{"compound": "Zr3Ge3N8", "space_group": "R3", "method": "PET-MAD-S 1.6 (machine-learned potential)", "remark": "without LO-TO splitting", "highest-frequency Γ mode without LO–TO splitting [cm^-1]": 820}
{"compound": "PdCoOSe", "space_group": "R3m", "method": "GGA-PBEsol", "atomic volume [A^3/atom]": 13.7}